DFT results

At the DFT-r2SCAN level, a (021) slab of Cu₂HfPd [Pmmn] shows an E_vac − EF of 4.28 eV.
According to r2SCAN+U, Ca₈Fe₈La₈MnO₄₈Sn₇ [P1] has an incompressibility of 172 GPa.
According to DFT-HSE06, Ba₃Lu₂O₆ [I4/mmm] has a calculated electronic band gap of 3.87 eV.
According to DFT-r2SCAN, a (212) slab of Mo₂Nb₃Ti₄ [P-1] has a surface energy σ of 2.22 J m⁻².
At the DFT-r2SCAN level, H at infinite dilution in Al₄C₄Hf [P-3m1] shows a solution energy of H on the C site of 0.66 eV, a ΔH_sol(H on C site) at saturation of 0.99 eV and a H_C defect relaxation volume ΔV_rel of 1.4 Å³.
At the vdW-DF-cx level, GeHf₈Se₃₂Te₇ [C2/m] shows an average volume per atom of 25.7 Å³ per atom.
According to DFT-r2SCAN, a (10-1) slab of C₄Sc₅Zr [C2/m] has a surface energy σ of 1.21 J m⁻².
According to r2SCAN+rVV10, Hf3ZrC4 [Pm-3m] has a surface energy of the most stable facet and termination of 2.05 J m⁻² and a WF of the most easily formed facet in its most stable termination of 4.10 eV.